Within r²SCAN, the vacancy-O pair (Va_B–O_N) in BN (space group F-43m, no. 216) is found to have a binding energy (positive if they attract) (O_N(+1) + v_B(0) → O_N–v_B(+1)) of 1.19 eV, a binding energy (positive if they attract) (O_N(+1) + v_B(-1) → O_N–v_B(0)) of 2.77 eV and a binding energy (positive if they attract) (O_N(+1) + v_B(-2) → O_N–v_B(-1)) of 3.44 eV.
Within r2SCAN+rVV10, CrRhTe4 (space group P2/m, no. 10) is found to have a calculated band gap with spin-orbit coupling of 0.00 eV.
Within r2SCAN with HSE06 band edges, substitutional Eu on the Sr site in Li2SrGeS4 (space group I-42m, no. 121) (under the most favorable growth conditions for the defect) is found to have a formation energy with Fermi level in mid gap of -0.03 eV.
Within r²SCAN, a CaGeO3 perovskite(100) slab (space group Pnma, no. 62) (terminated by 2 O over Ca) is found to have an outer atoms move out from slab middle (O) of -0.10 Å.
Mg on In's site in bixbyite In2O3 (space group Ia-3) was studied in HSE (remark: the host may rearrange around Mg_In(+1); shallow levels aren't counted), where its highest stable charge equals 1 e.
Within HSE, a vacant Te site in Zn4TeSe3 (space group R3m, no. 160) is found to have a transition level above valence band (+2/0) of 0.22 eV and a transition level below conduction band (+2/0) of 1.30 eV.
Within r2SCAN with HSE06 band edges, antisite Si on the Be sublattice in Cu2BeSiSe4 (space group I-42m, no. 121) (remark: further charges may be stable) is found to have a unpaired electrons (charge +2) of 0.00, a unpaired electrons (charge +1) of 1, a unpaired electrons (charge 0) of 0.00 and a unpaired electrons (charge -1) of 1.
Sr on La's site next to a vacancy of La in rhombohedral LaAlO3 (space group R-3c) was studied in HSE (remark: Sr_La–v_La(0) has rearranged away from the named sites; the host may rearrange around Sr_La–v_La(0)), where its binding energy (positive if they attract) (Sr_La(-1) + v_La(+1) → Sr_La–v_La(0)) equals 1.00 eV.